HSE06+D3 predicts that monoclinic S2Se3TeW3 [#8] (under +6.75% shear between [100] and [010]) has a strong optical absorption onset E_onset at 10 μm⁻¹ of 2.362 eV, a reflectance R at λ = 589 nm of 35.62 %, a real refractive index (589 nm) of 3.960, an extinction coefficient at 589 nm of 0.042, a real refractive index (193 nm) of 2.511 and an extinction coefficient at 193 nm of 2.229.

MACE-MPA-0 (machine-learned potential) gives cubic BeIn5O8 [#216] a longitudinal sound speed in the polycrystalline material of 5.206 km s⁻¹, a transverse acoustic velocity vT in polycrystalline form of 2.650 km s⁻¹ and an elastic Debye temperature θD of 376.4 K.